First-principles data

Ni2PtRh (space group P4mm), (110)-oriented surface, 3.8 Å film by vdW-DF2 -> net magnetic moment μ 0.53 μB/atom
Co3Mn2Ge (space group P-3m1), (10-10)-oriented surface, 3.5 Å film by PBEsol (remark: doubtful) -> net magnetic moment μ 1.80 μB/atom
AlMnTe4 (space group P2/m), two-dimensional crystal, 2 layers by rev-vdW-DF2 -> net magnetic moment μ 0.45 μB/atom
NiFe, (110) film, about 9 Å thick ({100} on the underlying cubic axes), with Ru for the outermost Fe by r²SCAN -> net magnetic moment μ 1.60 μB/atom
VScO3 (space group R-3), (10-11)-oriented surface, 8.5 Å film by LDA -> net magnetic moment μ 0.40 μB/atom
Cu3Pd3Cr (space group P6_3/m), (0001)-oriented surface, 8.8 Å film by r²SCAN (remark: not the ground state) -> net magnetic moment μ 0.61 μB/atom
OsKOCl4 (space group C2/m) by HSE06+D3(BJ) (remark: doubtful) -> net magnetic moment μ 0.14 μB/atom
NiPd3Fe4 (space group C2/m) by r²SCAN+rVV10 -> net magnetic moment μ 1.73 μB/atom
Pt3Ni (space group R-3m), (11-20) surface, 6.8 Å film by HSE03 -> net magnetic moment μ 0.44 μB/atom
MnFeAl2 (space group I-4m2), (100) surface, 3.6 Å film by HSE06 -> net magnetic moment μ 1.46 μB/atom
VZr2Se6 (space group C2/m) by vdW-DF2 -> net magnetic moment μ 0.12 μB/atom
Co2CsS2 (space group I4/mmm) by HSE06 -> net magnetic moment μ 1.00 μB/atom
Ir2Co2PbGeO12 (space group P31m) by LDA -> net magnetic moment μ 0.00 μB/atom
Hf4ZrCo5 (space group P4/mmm), (110) surface, 6.6 Å film by HSE06 (remark: doubtful) -> net magnetic moment μ 0.33 μB/atom
Pd3NiZn2 (space group Cmmm), (010) surface, 6.3 Å film by HSE06 -> net magnetic moment μ 0.18 μB/atom
Cu2AgNi (space group R3m), (11-20)-oriented surface, 7.9 Å film by r²SCAN+rVV10 -> net magnetic moment μ 0.13 μB/atom